First-principles data

Compound  Case  Method  Remark  Zr 3d5/2 XPS peak position on a binding-energy scale zeroed at the adsorbate-free surface's vacuum level and calibrated with one measured line [eV]
OH-terminated m-ZrO2(-111) (4.5 bridging OH nm⁻²)  Zr atom (in C6H18N3O3Zr; bonded to 3 N, and to 2 O of the surface) of the adsorbed product of the step O-Zr(NMe2)3* + O3 → O-Zr(NMe2)2(NMeCH2-OOOH)* (earlier: Zr(NMe2)4 binds at O-H and loses NMe2 as HNMe2), coverage 0.75 per nm²  HSE06 ΔSCF on r²SCAN+rVV10 geometries  its lab check passed, but had no case like this; its calibration, in a metal, may not carry over; the product may have lower forms; less sure for a transition metal in a compound  185.41